Calculated properties

HSE06 on r²SCAN geometries run on low-density a-InGaZnO4 (ρ = 5.24 g/cm³), Zn atom (bonded to 4 O; to 5 O without the defect; 3.47 Å from the defect) at an O vacancy (charge +2; the missing O was bonded to 2 Ga and 2 Zn; nearest metals Zn at 1.8 Å, Zn at 2.5 Å, Ga at 2.5 Å, Ga at 2.6 Å and Zn at 3.5 Å) (remark: such values missed their lab check; a learned potential made the glass; includes a lasting rearrangement of the glass) finished: nuclear quadrupole coupling constant C_Q of ⁶⁷Zn = 11.0 MHz